Simulation summary

When tetragonal HfTa2Ge2 [P4/mbm] is calculated with r²SCAN, the length of lattice vector a is 6.947 Å, the cell length c is 3.539 Å, the density is 13.33 g/cm3, the average nearest-neighbour interatomic distance is 2.639 Å, the minimum first-shell coordination distance d_min of Ta is 2.656 Å and the maximum distance from Ta to its first-shell neighbors is 2.737 Å.

When rhombohedral HfZr2Ti2O10 [R3m] (pressurized to 10 GPa) is calculated with PBEsol, the cell volume per atom is 9.8 Å3/atom.

We ran PBEsol on orthorhombic Ir7Pt [Fmm2] ([001] axis strained uniaxially by -3%) and found that its DOS within ~0.2 eV of EF is 1.191 states/eV per atom, its E(ε) − E(0) is 21.82 meV/atom and its axial stress under uniaxial loading (tensile positive) is -16.81 GPa.

When trigonal Pb3Zn3SeTe5 [P3m1] is calculated with rVV10 (remark: doubtful: the gap is so narrow that the bands may be crossed or inverted), the theoretical band-gap energy is 0.09 eV.

When tetragonal Co4PtAl5 [P4/mmm] ((001) plane strained biaxially by +1.6%) is calculated with HSE06, the theoretical band-gap energy is 0.00 eV.

When cubic PtSe2 [Pa-3] is calculated with PET-OMAD-S (machine-learned potential) (remark: doubtful: it includes the strain energy of another functional's geometry), the ΔHf is -0.22 eV per atom.

When a two-dimensional structure of Pb2SSe (in-plane strain: +1.6%, biaxial) is calculated with PBEsol, the theoretical band-gap energy is 1.33 eV.

We ran LAK on trigonal BaIrAlO6 [P312] and found that its DOS within ~0.4 eV of EF is 0.500 states/eV per atom.

We ran rVV10 on trigonal HfVS2Se2 [P-3m1] (constrained to the HfTaS2Se2 lattice) and found that its total magnetic moment per atom is 0.17 Bohr magnetons per atom.

We ran r²SCAN on hexagonal BaFe2Si [P63/mmc] (remark: doubtful) and found that its K0 is 62 GPa.

We ran rSCAN on monoclinic MnPdSeS3 [Cm] (+1.6% strain along the [010] axis, no transverse cell relaxation) and found that its theoretical band-gap energy is 0.00 eV.

We ran EV93 on orthorhombic Sr6ZnAl [Cmmm] and found that its DOS within ~0.4 eV of EF is 0.973 states/eV per atom.

When rhombohedral B7N5P2 [R3m] is calculated with PET-OMat-S (machine-learned potential), the cell volume per atom is 7.4 Å3/atom.

When trigonal Ta4Mo2C3 [P3m1] (constrained to the Ta4Cr2C3 lattice) is calculated with HSE06, the theoretical band-gap energy is 0.00 eV.

When full-Heusler VFe2Al ((001) plane strained biaxially by -1%) is calculated with PBEsol, the cell volume per atom is 11.1 Å3/atom.

We ran PBEsol on monoclinic Ti4Mo3 [C2/m] ((100) plane strained biaxially by -1.5%) and found that its theoretical band-gap energy is 0.00 eV.

We ran AM05 on TaCo4Al5 [P4/mmm] (+1% biaxial strain in the (001) plane, other dimensions held) and found that its DOS within ~0.2 eV of EF is 0.527 states/eV per atom.

We ran SevenNet-l3i5 (machine-learned potential) on hexagonal YNi4B [P6/mmm] ((0001) plane strained biaxially by +1%) and found that its E(ε) − E(0) is 1.998 meV/atom and its mean in-plane stress σ∥ (positive = tensile) is 2.531 GPa.

When monoclinic La2Sc4Sb2S [Cm] is calculated with BEEF-vdW, the DOS within ~0.2 eV of EF is 1.072 states/eV per atom.

We ran PET-OMAD-S (machine-learned potential) on hexagonal Nb2PbC [P63/mmc] and found that its cell volume per atom is 16.2 Å3/atom.

We ran HSE06+D3 on triclinic C10H6Br2N2O4 [P-1] and found that its theoretical band-gap energy is 2.33 eV.

We ran r²SCAN on orthorhombic Sr4Al5Si [Amm2] and found that its density is 2.901 g/cm3, its average nearest-neighbour interatomic distance is 2.907 Å and its length of lattice vector a is 4.411 Å.

We ran PET-OMat-S (machine-learned potential) on cubic VCoGe [P-43m] and found that its cell volume per atom is 14.6 Å3/atom.

When Pd2AuIn [P4/mmm] is calculated with PBEsol, the DOS within ~0.2 eV of EF is 0.176 states/eV per atom, the average vF is 6.343 10⁵ m/s, the polycrystalline shear modulus in the Voigt-Reuss-Hill approximation is 62.40 GPa, the Hill-averaged Young's modulus is 166.5 GPa, the elastic modulus C11 is 229.6 GPa and the elastic modulus C12 is 127.0 GPa.

We ran r²SCAN on rhombohedral Cd7ZnS7Se [R3m] and found that its cell volume per atom is 25.1 Å3/atom.

When hexagonal LiICl2 [P63/mmc] (pressurized to 2 GPa) is calculated with PET-OMAD-S (machine-learned potential), the cell volume per atom is 23.4 Å3/atom.

When rhombohedral Zr4NbC3N2 [R-3m] is calculated with vdW-DF-C09 (remark: doubtful: it includes the strain energy of another functional's geometry), the ΔHf is -1.50 eV per atom.

When L21 UNi2In ((001) plane strained biaxially by +3.6%) is calculated with BEEF-vdW, the cell volume per atom is 18.1 Å3/atom.

When Ta3WTi2C6 [P-3m1] (+1% uniaxial strain along [11-20]) is calculated with MACE-MPA-0 (machine-learned potential), the E(ε) − E(0) is 1.457 meV/atom and the axial stress under uniaxial loading (tensile positive) is 4.341 GPa.

We ran PBEsol on orthorhombic Sc3InAl2N6 [Amm2] (constrained to the Sc3InGa2N6 lattice) and found that its theoretical band-gap energy is 0.69 eV.

When monoclinic Co4PdPt3 [Cm] is calculated with PBEsol, the total magnetic moment per atom is 1.12 Bohr magnetons per atom.

When SrBi2S4 [Cmcm] is calculated with HSE06, the theoretical minimum direct energy gap is 1.600 eV and the median energy of optical transitions is 4.082 eV.